Calculated properties

| Compound | Case | Functional | Remark | Quadrupole coupling C_Q of ¹⁷O [MHz] | Field-gradient asymmetry η |
|---|---|---|---|---|---|
| amorphous InGaZnO4 of low density (5.24 g/cm³) | O atom (bonded to 2 In and 1 Ga; 3.67 Å from the defect) at an O vacancy holding one H (charge +1; as H on metal; the missing O was bonded to 1 Ga and 2 Zn; nearest metals Ga at 1.6 Å, Zn at 2.0 Å, Zn at 2.1 Å, Zn at 3.4 Å and Ga at 3.6 Å) | r2SCAN meta-GGA | such values missed their lab check; a learned potential made the glass | 4.03 | 0.85 |